Pd_6 on clean AlN(101̄0), unreacted with the surface by r2SCAN+rVV10 (remark: this method missed its lab check; a larger cell may hold a lower, longer shape) -> energy of the heaped or upright form less the flat-lying form 0.22 eV
amorphous In-Ga-Zn-O (In:Ga:Zn = 2:2:1), In atom (bonded to 6 O; 2.84 Å from the defect) at interstitial H (charge -1; as a hydroxyl; nearest metals Ga at 2.4 Å, Zn at 2.6 Å, Zn at 2.6 Å, In at 2.8 Å and Ga at 2.9 Å) by HSE06 on r2SCAN geometries (remark: such values missed their lab check, which had only other elements; a learned potential made the glass; it may ionize in a larger cell; metals trap two of the electrons, and in HSE06 such forms are almost never as stable as charge +1) -> ¹¹⁵In nuclear quadrupole coupling constant (C_Q) -125 MHz
reaction Mo((CH3)3CN)* → Mo* + (CH3)3CN* on Mo(110) precovered with 10.7 O per nm², cell cross-section 1.12 nm^2 by optB88-vdW//rev-vdW-DF2 (remark: this method puts whole depositions too far uphill; the layer rearranges into a higher form than its reference, and a lower one may exist; the layer has a lower arrangement that the search missed) -> ΔE_rxn (species adsorbed separately) -0.48 eV
anatase TiO2 with 2 Al for Ti and 1 O vacancy in 8 formula units, one quasi-random cell, stress-free, space group P-1, the ideal anatase cell's axes a ≤ b by PBEsol (remark: the same calculation in r2SCAN+rVV10 missed its lab check; the anatase cell is partly reconstructed) -> polar soft-mode frequency ωSM along a 355 1/cm, ω_soft (E ∥ b) 66 1/cm, frequency of the soft mode polarized along c 66 1/cm, fraction of the a-axis ionic permittivity due to the soft mode 0.11, fraction of the b-axis ionic permittivity due to the soft mode 0.16, fractional soft-mode contribution to ε_ion along c 0.12
tetragonal P42/nmc HfO₂ co-doped with Al on 3.12% of cation sites and F on 1.56% of anion sites, zero external stress, random alloy modelled by one Hf₃₁AlO₆₃F SQS by r2SCAN+rVV10 (remark: not checked against measurements; the tetragonal cell is distorted, and is tetragonal only on average; the atoms moved further after the cell was relaxed, which leaves some stress) -> mean optical dielectric constant 4.64
beta-Si₃N₄, Si vacancy, defect charge -4, conc. 1E20 cm-3, w/o free-carrier scattering, directional avg. by PBEsol (partly with r2SCAN force constants) + T-matrix and Boltzmann transport (remark: the same calculation in r2SCAN missed its lab check on dopants that give free carriers; the defect's scattering is probably a little low; this method makes the pure crystal's conductivity far too high; a defect's relative effect may be much too large; a lower structure may have been missed; this charge state may not be the stable one) -> κL reduction at 300 K 60 %
silanol-terminated SiO₂(101) in the α-cristobalite structure, αOH = 4.9 OH/nm² (single silanols only), reaction O-H* + Sb(OEt)3 → O-Sb(OEt)2* + EtOH (first ligand exchange), periodic surface cell, 1.63 nm² by rev-vdW-DF2//r2SCAN+rVV10 (remark: not checked against measurements) -> reactant adsorption energy (negative if bound) -1.18 eV, reaction energy from separated reactants to separated products -0.67 eV, reaction energy ΔE, separated reactants → separated products, at the most favorable site found -0.88 eV, pre-desorption reaction energy, from separated reactants to adsorbed products -1.45 eV, desorption energy of the gaseous product 0.79 eV
a free-standing (101) film of 6 cation layers cut from anatase (I41/amd) TiO2, bare by r2SCAN+rVV10 (remark: not checked against measurements; these methods wrongly put other TiO2 phases below rutile) -> E − E_bulk(rutile, P42/mnm) 168.5 meV per cation, ΔE_bulk of the parent crystal vs. rutile (P42/mnm) -4.3 meV per cation
gas-phase ion-pair formation e⁻ + GeHEt2 → GeEt2⁺ + H⁻ + e⁻ by CCSD(T)//ωB97X-D3(BJ) (remark: not checked against measurements) -> reaction threshold energy from thermochemistry at 0 K 9.30 eV
gas-phase EI fragmentation pathway Zr(SH)₃ + e⁻ → [Zr(SH)₂]⁺ + SH + 2e⁻ by PBE0-D3(BJ)//ωB97X-D3(BJ) (remark: not checked against measurements) -> reaction threshold energy from thermochemistry at 0 K 10.74 eV
amorphous In-Ga-Zn-O (In:Ga:Zn = 1:1:2), O atom (neighbours Ga at 1.84 Å (which has 4 O), Zn at 1.86 Å (3 O), Zn at 1.95 Å (4 O); 3.68 Å from the defect) at an O vacancy holding one H (charge 0; as H on metal; the missing O was bonded to 1 In, 1 Ga and 2 Zn; nearest metals Ga at 1.8 Å, Zn at 2.3 Å, In at 2.5 Å, Zn at 2.5 Å and Ga at 3.4 Å) by LAK on r2SCAN geometries (remark: not checked against measurements; a learned potential made the glass; this form is never the stable one in HSE06) -> ¹⁷O isotropic hyperfine coupling constant -42.9 MHz, principal ¹⁷O hyperfine coupling constant of smallest magnitude -28.9 MHz, ¹⁷O hyperfine coupling Ayy (intermediate-magnitude principal value) -29.3 MHz, ¹⁷O hyperfine tensor eigenvalue of greatest magnitude -70.4 MHz
Ru (0001), bare, reaction Ru(tmm)(CO)3 → C7H5O3Ru* + H* (by C-H scission; Ru(tmm)(CO)3 = tricarbonyl(trimethylenemethane)ruthenium) at a full inhibitor layer of hexanethiol (bound by HexSH → C6H13S* + ½ H2; 5.7 per nm²), less one molecule per cell,, simulation cell cross-section 1.57 nm² by optB88-vdW//r2SCAN+rVV10 (remark: not checked against measurements) -> transition-state energy referenced to the reactants at infinite separation 0.85 eV, reaction barrier from the adsorbed state 1.64 eV, ETS(inhibited) − ETS(uninhibited), each at its best site 3.58 eV, reaction energy from the separated reactants to the adsorbed products 0.32 eV
InGaZnO₄ (amorphous, low density, 4.75 g/cm³), O atom (bonded to 2 In and 1 Ga; 3.94 Å from the defect) at interstitial H (charge -1; as a hydroxyl; nearest metals Zn at 2.3 Å, In at 2.6 Å, In at 2.7 Å, In at 2.8 Å and Ga at 2.9 Å) by LAK on r2SCAN geometries (remark: such values missed their lab check; a learned potential made the glass; metals trap two of the electrons, and in HSE06 such forms are almost never as stable as charge +1; includes a lasting rearrangement of the glass) -> NQCC C_Q for ¹⁷O 3.84 MHz
third intermediate in the aqueous cleavage of the Si-O bond of SiF3-OSi(OH)3 (a cluster model of SiO2) by water (helped by NH3), 3 further explicit waters, etchant at 1 mol/L, associative path; at this point: adduct by B3LYP-D4/C-PCM -> Si–O(leaving group) distance 1.717 angstrom
monoclinic (P21/c) Hf0.5Zr0.5O2 with Sr on 6.25% of the cation sites and compensating vacancies on 3.12% of the O sites, clamped to the polar phase's (111) plane at +2% biaxial strain, in its own lowest orientation, one quasi-random Hf15Zr15Sr2O62 cell by r2SCAN+rVV10 -> volume per cation site 34.08 Å3, (σxx + σyy)/2 with z along the plane normal, tensile positive -1.8 GPa
bare CoSi2(111), ending in a Si-Co-Si trilayer, C atom (in CH3Cl2Si; bonded to 3 H and Si) of reacted SiMeCl3 (split into CH3Cl2Si (on Co and Si) and Cl (on Co and Si)), coverage 0.91 per nm² by PBEsol ΔSCF on r2SCAN+rVV10 geometries (remark: not checked against measurements; other products may be lower) -> core-level C 1s binding-energy shift (relative to C bonded to 3 H and Si in gaseous SiMeCl3, after adding the adsorbate-free surface's work function) -1.84 eV
Ge(100)-(2×1), with one H on each dimer atom, N atom (in C2H6N; bonded to 2 C, and to Ge of the surface) of the adsorbed product of the step Ge-H* + SiMe3(NMe2) → Ge-NMe2* + SiHMe3, coverage 0.78 per nm² by r2SCAN on r2SCAN+rVV10 geometries (remark: the product may have lower forms) -> net Bader charge of the nitrogen atom in the ground state -1.25 e, QTAIM charge of N in the presence of the core hole, including the hole's charge -1.19 e, change in adsorbate Bader electron population from the ground state to the core-hole state (overestimates electron transfer) 0.39
wurtzite-type ZnO with calcium substituted on 8.33% of the cation sites, (0001) monodomain film, in-plane biaxial strain +2%, a single quasi-random Zn₄₄Ca₄O₄₈ configuration by r²SCAN (remark: the same calculation in r2SCAN+rVV10 missed its lab check) -> clamped-film piezoelectric coefficient d33,f along the film normal 11.64 pm/V
Co(PF₃)₄ adsorbed on the Co/Si termination of CoSi(100) by optB88-vdW//rev-vdW-DF2 (remark: the same calculation in rev-vdW-DF2 missed its lab check; some starts fell apart, so it may be short-lived) -> formation energy relative to Co(s), HF(g), PH₃(g) and H₂(g) -9.07 eV
freestanding Hf₀.₅Zr₀.₅O₂ membrane with (101) faces and 8 cation layers, derived from the polar oIII polymorph (Pca2_1), polarization along c, Hf and Zr on alternating planes, (1×2) surface cell of 74 Å² with 3 extra F⁻ on the positive side and 3 F on O sites on the negative side by r2SCAN+rVV10 (remark: not checked against measurements) -> mean bond length of F bound to 1 cation (at the polarization's positive face) 1.92 Å, mean Bader charge of F bound to 1 cation (at the polarization's positive face) -0.71 e, average metal–fluorine bond distance for F bonded to 2 cations at the positively poled surface 2.26 angstrom, average net atomic charge (Bader) of fluorine with 2 cation neighbors at the polarization's positive face -0.77 e, average metal–oxygen bond distance for O bonded to 2 cations at the positively poled surface 2.00 angstrom, average net atomic charge (Bader) of oxygen with 2 cation neighbors at the polarization's positive face -1.26 e
anatase TiO₂ co-doped with 1 Bi on Ti and 1 F on O sites per 8 formula units, lowest-energy configuration found, zero stress, space group P1, axes of the ideal anatase cell with a ≤ b by PBEsol (remark: not checked against measurements; functionals give different space groups; the cell is polar, so this may be a frozen ferroelectric's response; includes local shifts around the defects) -> ionic dipole moment per unit volume from formal charges 6.9 μC/cm2
amorphous HfO2 with 6.7 F per nm², reaction Hf(Me2amd)* + 3 F* → Hf vacancy + HfF3(Me2amd)(g) (Me2amd = N,N'-dimethylacetamidinate) at a top Hf atom (originally bonded to 5 F and 1 O), 1.19 nm² cell by ωB97M-V//r2SCAN+rVV10 (remark: not checked against measurements; one patch of a glass that a learned potential made; the surface is metastable, as it has a lower form) -> E_des(etch product) 4.70 eV
reaction Al(CH3CH(CH2)CH3)(dmap)* → Al(CH3CH(CH2)CH3)* + dmap* on Al-terminated θ-CuAl2(001), dmap: 1-dimethylamino-2-propoxide by rev-vdW-DF2 (remark: DFT didn't follow the whole path) -> d(Al–O) at the transition state for the bond being cleaved 2.62 angstrom, rigid-slab imaginary frequency at the first-order saddle point, given as a positive number 87 1/cm, q_ads(TS), net Bader charge -0.84 e, ZPE(TS) − ZPE(reactant state) -0.03 eV
gas-phase reaction Mo(OMe)6 + H2O → Mo(OH)(OMe)5 + MeOH by ωB97M-V//PBE0-D3(BJ) (remark: not checked against measurements; the barrier from the reactants' complex may be much higher) -> ΔH^‡ at 298 K for one step, referenced to isolated reactants 57.3 kJ/mol, apparent Gibbs free energy barrier of the single step at 298 K and 1 bar, relative to infinitely separated reactants 110 kJ/mol, apparent Gibbs free energy barrier of the single step at 500 K and 1 bar, relative to infinitely separated reactants 145 kJ/mol, apparent Gibbs free energy barrier of the single step at 700 K and 1 bar, relative to infinitely separated reactants 179 kJ/mol